Calculated properties

| crystal | symmetry | system | theory | remark | energy barrier for dissociating gaseous H2O on the surface from a machine learning force field (MLFF), with structures optimised by the same model [eV] | dissociation barrier of adsorbed H2O (MLIP, on MLIP-relaxed structures) [eV] | energy of the H2O dissociation transition state, optimised and evaluated with a machine-learned interatomic potential [eV] | dissociative adsorption energy of H2O with fragments on neighboring sites, relaxed and evaluated with a machine-learned potential [eV] |
|---|---|---|---|---|---|---|---|---|
| tungsten digermanide (WGe2) | I4/mmm | (001) face | PET-MAD, on structures that it relaxed and DFT didn't | on (001), next to Ge | 0.63 | 0.78 | 0.63 | -0.16 |